First-principles data

At the r²SCAN level, Ni substituting for Fe in FeSb3 (Im-3) (1 in 8) (remark: doubtful: it includes the strain energy of another functional's geometry) shows a substitution energy of -1.25 eV.

According to PBE, a Ge-on-Ga substitution in a sheet of GaSe (substitution level 1/18) has a substitution energy of 1.57 eV.